First-principles data

formula, system, functional, remark, mean length of the bonds involved in the stretch [Å]
α-cristobalite SiO2(101) slab bearing 4.9 single silanols (≡Si-OH) per square nanometer of surface, "band of the O-H stretch of hydrogen-bonded OH bonded to Si (the lower in wavenumber of 2 such; 2 modes per cell) at the reacting site after the step Ge-O-H* + HfCl4 → Ge-O-HfCl3* + HCl (earlier: GeCl4 binds at O-H and loses Cl as HCl, then H2O replaces the grafted group's Cl with OH, releasing HCl (three times)), cell area 1.6 nm²", DFT (PBEsol), the product may have lower forms, 0.999